Calculated properties

[r2SCAN] Am2Ru2O7 (Fd-3m): net magnetization = 0.85 T, spin polarisation at the Fermi level = 100 %